CHGNet 0.3.0 (machine-learned potential) run on AlVO₄ (space group F-43m), -2% biaxial strain parallel to (001) finished: average volume per atom = 21.5 Å^3/atom
DFT-r2SCAN run on ordered Ge₀.₅Si₂.₅N₄ (space group F-43m) finished: cell parameter a = 7.807 Å, density ρ = 4.538 g cm⁻³, average nearest-neighbor distance = 1.831 Å, distance from germanium to the closest atom in its first coordination shell = 1.845 Å, maximum first-shell Ge–neighbour separation r_max = 1.845 Å
r2SCAN+rVV10 run on NbN (space group Pm-3m), lattice fixed to that of NbO finished: density of electronic states g(E) within roughly 0.2 eV on either side of the Fermi level = 0.783 states/eV per atom
MACE-MPA-0 (machine-learned potential) run on PtPdNi₂Si₂ (space group P4mm), +0.8% uniaxial strain parallel to [001] finished: average volume per atom = 12.9 Å^3/atom
DFT-r2SCAN run on Sb4SeTe5 (space group C2/m) finished: calculated energy gap = 0.00 eV
DFT (LDA) run on rhombohedral Sb (space group R-3m), +2.25% shear strain between [1-100] and [0001] finished: calculated energy gap = 0.00 eV [lab value: unstrained Sb (amorphous): band gap 0.1 eV]
PET-MAD-S 1.6+D3(BJ) (machine-learned potential) run on CsRb₂Ir₃S₆ (space group Cm), -2% biaxial strain parallel to (001) finished: average volume per atom = 20.8 Å^3/atom
r2SCAN-L run on ordered Hf₀.₅Ti₀.₅Al (space group P4/mmm) finished: enthalpy of formation = -0.40 eV per atom
DFT-PBEsol run on Mg3MoP4 (space group Pmn21), +0.5% uniaxial strain along [100] (remark: without LO-TO splitting) finished: highest-frequency Γ mode without LO–TO splitting = 423 cm^-1
DFT (LDA) run on SrLaAg2Ga2 (space group P-3m1), +2.4% uniaxial strain along [11-20] finished: density of electronic states g(E) within roughly 0.2 eV on either side of the Fermi level = 0.804 states/eV per atom, applied uniaxial stress (σ > 0 for tension) = 1.721 GPa
RS-DDH+SOC run on Y₂OSeF₂ (space group R-3m) finished: calculated smallest direct gap = 4.266 eV
DFT-r2SCAN run on cubic BP, -2% uniaxial strain parallel to [110] finished: lowest optical-branch frequency at the BZ center (negative for an imaginary mode) = 820.0 cm^-1, ⟨ε∞⟩ = 8.748, directionally averaged long-wavelength refractive index = 2.958 [lab value: unstrained BP (F-43m): refractive index 3.34 (at 458 nm, 298 K, Brewster angle); unstrained BP (zinc-blende, F-43m): electronic permittivity 8.2]
DFT-r2SCAN run on TlInS (space group Cmcm), lattice fixed to that of KInS finished: average nearest-neighbor distance = 2.762 Å, average Tl-site bond length (4 nearest neighbors) = 3.161 Å
r2SCAN+rVV10 run on Sc₂Se₂Te (space group R-3m) finished: calculated smallest direct gap = 1.731 eV
BEEF-vdW run on Zr₂VC₂N (space group I4/mmm) finished: magnetic moment = 0.20 μ_B/atom
PET-OMAD-S (machine-learned potential) run on ScTe (space group P-6m2) finished: bulk modulus B0 = 69 GPa